DFT results

Formula; Space group; System; Method; Remark; Mean Fermi velocity [×10⁵ m/s]
NiAs-type BiPt; -; r2SCAN structure; DFT-HSE06; -; 11.8
hexagonal Nb3PbS6; P63/mcm; r2SCAN structure; DFT-PBEsol; -; 3.57
hexagonal SnAuLa; P63mc; r2SCAN structure; DFT-PBEsol; its Fermi surface is small, so slight doping could change this greatly; 3.91
BaMo3Se3; P63/m; r2SCAN structure; LAK; -; 6.14
hexagonal Y5Ge3C; P63/mcm; r2SCAN structure; DFT-PBEsol; -; 2.16
orthorhombic Ga3Hf2; Fdd2; r2SCAN structure, axes c < a < b; LAK; -; 4.98
orthorhombic InCa2N; Cmcm; r2SCAN structure, axes a < c < b; DFT-HSE06; -; 5.70
hexagonal Pt2YB; P6222; r2SCAN structure; DFT-PBEsol; -; 3.19